Computed values

r²SCAN gives Y3AgO6 [P-1, No. 2] a Raman shift Δν̃ of the most intense peak of 594 cm-1, a % of total integrated Raman intensity in the dominant peak of 62, a Raman scattering efficiency of the most intense mode of 5600 ×10⁻⁹ per cm per sr, a differential Raman cross section per unit volume summed over all lines of 8900 ×10⁻⁹ per cm per sr and a ⟨ε∞⟩ of 5.18.